| formula | case | theory | remark | impurity segregation energy with respect to a substitutional lattice site in bulk RuAl (negative if bound) [eV] |
|---|---|---|---|---|
| Ag substituting for Ru at the Σ5 (310)[001] symmetric tilt grain boundary in CsCl-type RuAl | substituting on the most compressed Ru site, one solute atom per 0.84 nm² | r²SCAN | not checked against measurements | 0.97 |